With r²SCAN+U+rVV10 shifted to the HSE06 gap, we obtain for C4H16Mn2N2O14P2 [P21/c] a direct absorption onset at α = 1 μm⁻¹ of 3.79 eV, a calculated onset–gap separation (E_onset − E_gap) of 0.04 eV, a direct absorption onset at α = 10 μm⁻¹ of 6.77 eV, an α_direct at λ = 589 nm of 0.00 per μm and an ideal PCE at 0.5 μm absorber thickness (direct transitions only) of 0.2 %. Calculations on orthorhombic MgSO4 [Pmn21, #31] with r²SCAN shifted to the HSE06 gap yield a direct absorption onset at α = 1 μm⁻¹ of 9.16 eV, a calculated onset–gap separation (E_onset − E_gap) of 1.34 eV, a direct absorption onset at α = 10 μm⁻¹ of 9.94 eV, an α_direct at λ = 589 nm of 0.00 per μm and an ideal PCE at 0.5 μm absorber thickness (direct transitions only) of 0.0 %. Calculations on trigonal NaPbVCl6 [P312, #149] with r²SCAN+U+rVV10 shifted to the HSE06 gap yield a direct absorption onset at α = 1 μm⁻¹ of 2.88 eV, a calculated onset–gap separation (E_onset − E_gap) of 0.01 eV, a direct absorption onset at α = 10 μm⁻¹ of 4.26 eV, an α_direct at λ = 589 nm of 0.00 per μm and an ideal PCE at 0.5 μm absorber thickness (direct transitions only) of 3.2 %. Calculations on trigonal HgTiMoO6 [P3, #143] with r²SCAN shifted to the HSE06 gap yield a direct absorption onset at α = 1 μm⁻¹ of 3.42 eV, a calculated onset–gap separation (E_onset − E_gap) of 0.37 eV, a direct absorption onset at α = 10 μm⁻¹ of 3.82 eV, an α_direct at λ = 589 nm of 0.00 per μm and an ideal PCE at 0.5 μm absorber thickness (direct transitions only) of 1.5 %.